Tl<sub>2</sub>ZrCl<sub>4</sub>IBr (space group Cm) by SOGGA (remark: doubtful: it includes the strain energy of another functional's geometry) → enthalpy of mixing ΔH<sub>mix</sub> from the C2/m end members Tl<sub>2</sub>ZrCl<sub>4</sub>Br<sub>2</sub> and Tl<sub>2</sub>ZrCl<sub>4</sub>I<sub>2</sub> 1.411 meV per atom